1. amorphous SiO2 with 4.1 OH/nm², reaction O-[C10H23Si]* + HfCp(NMe2)3 → O-Hf(C5H5)(NMe2)2* + [C10H23Si]NMe2 (HfCp(NMe2)3 = (cyclopentadienyl)tris(dimethylamido)hafnium) at a full inhibitor layer of (dimethylamino)dimethyl(octyl)silane (bound by SiMe2(nOct)(NMe2) + H* → SiC10H23* + C2H7N; 2.8 per nm²), supercell area of 1.45 nm²: optB88-vdW//r²SCAN+rVV10 (remark: not checked against measurements; a spectator ligand has slipped on or left its metal; one patch of a glass that a learned potential made; the slab has a lower form) ΔE, separated reactants → adsorbed products 1.93 eV